Q: What does RPBE give for the fcc Cu Σ5(310)[001] symmetric tilt grain boundary with substitutional Au (GB area per Au atom 0.20 nm², pulled perpendicular to the GB at 0 K with Poisson contraction suppressed, GBs spaced 12 Å apart in a 40-site bicrystal of minimum transverse size 3.6 Å) (remark: not checked against measurements; too small to tell from the scatter between runs)?
A: The change in the ideal tensile strength from the clean boundary's is 1.2 %.